MS-PBEl run on Hf2N2Se(11-20) surface (P63/mmc), 7.2 Å slab finished: EA = 4.2 eV
PET-OMat-S (machine-learned potential) run on HfTi2Cu3Ga3 (Amm2) finished: volume = 15 A^3/atom
r2SCAN meta-GGA run on Ta5B2Si (Fmmm), Sn_Si defect, 1 of 4 replaced finished: cell length a = 8.846 angstrom, unit-cell edge length b = 8.849 angstrom, c-axis lattice parameter = 11.63 angstrom, ⟨d⟩ from the doped site to its 10 NNs = 2.777 angstrom, volume change per atom = 1.990 %
DFT (PBEsol) run on Ba4NaAgLi2Te4F4 (I-42m) finished: ΔHf = -2.2 eV/atom
r2SCAN meta-GGA run on Co2Ni(100) surface (I4/mmm), 3.7 Å slab finished: net magnetic moment μ = 1.6 μ_B/atom
r2SCAN meta-GGA run on In2Al3P2As3(100) surface (C2), 13.6 Å slab finished: EA = 3.4 eV
vdW-DF3-opt1 run on Ca2PbI6 (P-31m), 2D sheet, 2L finished: EA = 3.2 eV
DSH run on Y6ScAlN8 (P2/m), V_Y^{0} defect (site 1 of 4), 32-atom simulation cell (remark: doubtful) finished: total spin moment per cell = 3 μ_B